According to r2SCAN+rVV10, the reaction O-H* + MoO2Br2 → O-MoOBr2(OH)* on amorphous SiO$_{2}$ surface with an OH density of 4.1 nm⁻² (1.45 nm² supercell) (remark: one patch of a glass that a learned potential made; the slab has a lower form) has a H–O separation at the saddle point for the bond that forms of 1.27 Å, a Mo–O separation at the saddle point for the bond that forms of 2.04 Å, a d$_{TS}$(O–H) of the bond cleaved in the reaction of 1.14 Å and a TS imaginary frequency (lower bound) of 308 cm⁻¹.